DFT results

crystal & symmetry & method & α$_{e}$ & polaron binding energy E$_{pol}$ (electron) [meV] & m*$_{pol}$ (electron) [mₑ] & Fröhlich α (holes) & hole polaron binding energy [meV] & polaron effective mass m$_{p}$* (holes) [mₑ] \\
\hline
ScAsO$_{3}$ & R3m & r2SCAN & 2.37 & 193 & 2.0 & 2.95 & 243 & 3.7 \\